{"formula": "a-HfO2 with a surface OH coverage of 6.7 per nm²", "case": "reaction C5H9O2* + H* → tBuCOOH at a full inhibitor layer of pivalic acid (bound by tBuCOOH + OH* → C5H9O2* + H2O; 3.3 per nm²), 1.19 nm² surface unit cell", "xc": "HSE06-D3(BJ)//r2SCAN+rVV10", "remark": "r2SCAN+rVV10 missed its lab check on layers' densities and losses; one patch of a glass that a learned potential made", "energy change of reaction, with the gaseous product released from the surface [eV]": 2.42}
{"formula": "hydrogen transfer from adsorbed CH3CHCHC to the Si-terminated TiSi(210) surface (b < c < a setting) to form adsorbed CH2CHCHC", "xc": "optB88-vdW//rev-vdW-DF2", "remark": "not checked against measurements", "reaction energy with each species adsorbed separately [eV]": 0.43}
{"formula": "elementary step CH3CHCH2* → CH3CHCH* + H* at the Co/Si-terminated (110) surface of CoSi2", "xc": "optB88-vdW//rev-vdW-DF2", "remark": "not checked against measurements", "reaction energy with each species adsorbed separately [eV]": 0.31}
{"formula": "the reaction SiH2F2* → SiHF2* + H* on Ir(211)", "xc": "r2SCAN+rVV10//rev-vdW-DF2", "remark": "not checked against measurements", "reaction energy with each species adsorbed separately [eV]": -2.12}
{"formula": "TiN(111) slab with F adatoms filling all the positions that would continue the N sublattice", "case": "reaction F* + H2 → H* + HF, 0.93 nm² surface unit cell", "xc": "rev-vdW-DF2//r2SCAN+rVV10", "remark": "not checked against measurements", "ΔE, separated reactants → separated products [eV]": 1.50}
{"formula": "bare Mo(110)", "case": "reaction Mo(cht)(CO)3 → Mo(cht)(CO)2* + CO* (Mo(cht)(CO)3 = tricarbonyl(cycloheptatriene)molybdenum) at a full inhibitor layer of 3-hexyne (bound by hexyne → C6H9* + ½ H2; 3.3 per nm²), 1.54 nm² cell", "xc": "optB88-vdW//r2SCAN+rVV10", "remark": "not checked against measurements", "adsorbed-product state energy with respect to the isolated reactants [eV]": -0.37}
{"formula": "decomposition of adsorbed HI to adsorbed atomic H and I on silicon-terminated PtSi(011) (b < a < c axis convention)", "xc": "RPBE//rev-vdW-DF2", "remark": "not checked against measurements", "reaction energy with each species adsorbed separately [eV]": -2.00}
{"formula": "MoO2Cl* decomposition to MoO2* + Cl* over Mo/N-terminated β-Mo2N(001)", "xc": "r2SCAN+rVV10//rev-vdW-DF2", "remark": "this method puts whole depositions too far uphill", "reaction energy with each species adsorbed separately [eV]": -0.39}
{"formula": "amorphous SiO2 with 4.1 OH per nm², carrying the product of O-H* + Mo(cht)(CO)3 → O-Mo(CO)3(cht·H)*", "case": "reaction Mo(CO)3(cht·H)* + H2 → MoH(CO)3(cht·H)* + H* (with that H on an atom that held the fragment), 1.45 nm² cell", "xc": "HSE06-D3(BJ)//r2SCAN+rVV10", "remark": "not checked against measurements; a product has no bond to the surface, and might desorb; one patch of a glass that a learned potential made; other bonds change too; the reference surface relaxed to a lower form; the slab has a lower form", "adsorbed-product state energy with respect to the isolated reactants [eV]": -0.13}
{"formula": "RhCl(CO)* → RhCl* + CO* on Rh(111)", "xc": "r2SCAN+rVV10//rev-vdW-DF2", "remark": "this method puts whole depositions too far uphill; the slab's lower magnetic state isn't used", "reaction energy with each species adsorbed separately [eV]": 0.51}
{"formula": "amorphous MoO3 with 4.1 OH/nm² (model of the native oxide on Mo)", "case": "reaction O-H* + HfCp2Cl2 → O-Hf(C5H5)Cl2* + CpH (HfCp2Cl2 = dichlorobis(cyclopentadienyl)hafnium), 1.46 nm² surface unit cell", "xc": "HSE06-D3(BJ)//r2SCAN+rVV10", "remark": "not checked against measurements; includes a surface proton's move; one patch of a glass that a learned potential made", "ΔE, separated reactants → separated products [eV]": -0.81}
{"formula": "bare W(110)", "case": "reaction SiMe2(nBu)(NMe2) → SiMe2(nBu)* + NMe2* (SiMe2(nBu)(NMe2) = butyl(dimethylamino)dimethylsilane), 1.13 nm² cell", "xc": "optB88-vdW//r2SCAN+rVV10", "remark": "not checked against measurements", "adsorbed-product state energy with respect to the isolated reactants [eV]": -1.61}